Calculated properties

With r2SCAN, we obtain for Ir_Al in InAlP2 [P-4m2, #115] (remark: this charge state isn't settled) a d_min(Ir–P), q = 0 of 2.30 Å, an off-centre displacement of the Ir atom at charge 0 of 0.22 Å, a d_min(Ir–P), q = -1 of 2.31 Å, an off-centre displacement of the Ir atom at charge -1 of 0.17 Å, a d_min(Ir–P), q = -2 of 2.32 Å and an off-centre displacement of the Ir atom at charge -2 of 0.20 Å. Calculations on Ir on Al's site in zinc-blende AlP [F-43m] with HSE06 yield a d_min(Ir–P), q = -1 of 2.33 Å and an off-centre displacement of the Ir atom at charge -1 of 0.01 Å.